Calculated properties

## rhombohedral ScAl3O6 (space group R3), cell parameters taken from GaAl3O6
HSE06 results
calculated band gap: 7.4 eV

## IrPtPd2Si4 (space group Pm)
BLYP results
volume: 16 Å³ per atom

## rhombohedral GeBiSbS4 (space group R3m)
r2SCAN results
remark: doubtful: it includes the strain energy of another functional's geometry
formation energy: -0.2 eV per atom

## orthorhombic antimony triselenide (space group Pnma), under uniaxial strain of +3% in the [010] direction, other dimensions fixed
PBE+D3 results
energy relative to the unstrained cell: 5.595 meV/atom
uniaxial stress, positive in tension: 2.053 GPa

## Ni2GeSi (space group Pmn21), +3% biaxial strain in the (001) plane
PBEsol results
lattice constant a: 3.463 Å
lattice constant b: 5.415 Å
lattice constant c: 5.447 Å
density: 7.091 g/cm³
mean distance to the nearest neighbour: 2.316 Å
shortest distance from Si to its first shell of neighbours: 2.269 Å

## CsCl-type HfCo
LDA results
density of states within about 0.2 eV of the Fermi level: 1.043 states/eV per atom
largest spin moment on one atom: 0.000 μB

## trigonal CSi3O8 (space group P3m1)
HSE06 results
calculated smallest direct gap: 6.937 eV

## trigonal ordered In0.5Ga0.5P0.5Sb0.5 (space group P3m1), (0001) plane strained biaxially by +1.6%
PET-OMAD-S (machine-learned potential) results
energy relative to the unstrained cell: 3.889 meV/atom
mean in-plane stress, positive in tension: 1.410 GPa

## rutile MgF2 (space group P42/mnm), -1% biaxial strain in the (001) plane
PBEsol results
lattice constant a: 4.579 Å
lattice constant c: 3.075 Å
density: 3.209 g/cm³
mean distance to the nearest neighbour: 1.965 Å
shortest distance from F to its first shell of neighbours: 1.965 Å
longest distance from F to its first shell of neighbours: 1.996 Å
measured: unstrained MgF2 (P42/mnm): density = 3.13 g/cm³ (given as specific gravity); unstrained MgF2 (tP6, P42/mnm): a = 4.62 Å

## Ga5PAs2Sb2 (space group R3m)
PBEsol results
formation energy: -0.2 eV per atom

## monoclinic Ni2AgCu3 (space group Pm)
EAM (force field) results
lowest optical phonon at the zone centre (negative if imaginary): 44.76 cm⁻¹

## monoclinic Nb3Cr2N5 (space group C2/m)
LDA results
density of states within about 0.2 eV of the Fermi level: 0.572 states/eV per atom
spin polarisation near the Fermi level: 21.35 %
largest spin moment on one atom: 2.261 μB

## hexagonal NbReSe4 (space group P-6m2)
rev-vdW-DF2 results
density: 7.848 g/cm³
mean distance to the nearest neighbour: 2.565 Å
lattice constant a: 3.414 Å
lattice constant c: 12.47 Å
mean distance from the Se site to its 3 nearest neighbours: 2.565 Å

## Pb2ZrNbO6 (space group P4/mmm), -0.75% uniaxial strain along [001]
PBE results
remark: doubtful
energy relative to the unstrained cell: 0.755 meV/atom

## MgCd2Zn3O6 (space group P3m1), -1% biaxial strain in the (0001) plane
MACE-MPA-0 (machine-learned potential) results
volume: 14 Å³ per atom

## monoclinic ordered ZnSn0.5Ge0.5N2 (space group Pc), ε_[001] = +1.5%, uniaxial
LDA results
remark: doubtful: the differences between the cells may be largely numerical noise or rounding
electron effective mass: 0.10 electron masses